At the r²SCAN+rVV10//rev-vdW-DF2 level, the reaction Mo(C6H6)2(g) + 4 SiH2I2(g) → MoSi2(s) + 2 C6H6(g) + 2 SiI4(g) + 4 H2(g) (remark: this method missed its lab check, putting depositions too far uphill) shows a reaction energy (electronic) of -3.19 eV, a free energy change of the reaction at 200 °C, 1 bar of each gas of -4.62 eV, a free energy change of the reaction at 300 °C, 1 bar of each gas of -4.89 eV and a free energy change of the reaction at 400 °C, 1 bar of each gas of -5.18 eV.
According to r²SCAN+rVV10//rev-vdW-DF2, the reaction WO2Cl2(g) + 2 NH3(g) → W(s) + N2(g) + 2 HCl(g) + 2 H2O(g) (remark: this method missed its lab check, putting depositions too far uphill) has a reaction energy (electronic) of 2.54 eV, a free energy change of the reaction at 200 °C, 1 bar of each gas of 1.06 eV, a free energy change of the reaction at 300 °C, 1 bar of each gas of 0.81 eV and a free energy change of the reaction at 400 °C, 1 bar of each gas of 0.55 eV.